Simulation summary

- orthorhombic MoPd5 [No. 65], neutral Pd on the Mo site, 36-atom cell: r2SCAN+D3(BJ)-ATM density of states within about 0.4 eV of the Fermi level 0.885 states/eV per atom
- ScHfSn, (100) thin film, about 8 Å thick ({110} on the underlying tetragonal axes), with Lu for the outermost Sc: r2SCAN density of states within about 0.2 eV of the Fermi level 0.902 states/eV per atom